{"compound": "nickel tantalum oxide NiTa2O6", "space_group": "P42/mnm", "system": "(001) face, 13.5 Å slab", "method": "r²SCAN", "surface formation energy [J m⁻²]": 2.55}
{"compound": "Ge3Se4", "space_group": "C2/m", "system": "(010) surface, 5.6 Å film", "method": "PBEsol+D3(BJ)", "remark": "doubtful: it includes the strain energy of another functional's geometry", "surface formation energy [J m⁻²]": 0.72}